SrW3 (No. 11) by r2SCAN => volume 21.3 Å³/atom
FeMoCl6 (No. 189) by r2SCAN+U+rVV10 => volume 24.8 Å³/atom
Cu2Ge2MoTe5 (No. 2) by r2SCAN+rVV10 => volume 25.3 Å³/atom
MnV2N3 (No. 38) by PBEsol => volume 8.3 Å³/atom
ScOsO4 (No. 119) by HSE06 => volume 12.7 Å³/atom
AlNbMoO7 (P213) by HSE06+D3 => volume 16.7 Å³/atom
La4Fe3Ru (R-3m) by r2SCAN => volume 27.6 Å³/atom
LiTcO4 (P21/c) by r2SCAN => volume 13.9 Å³/atom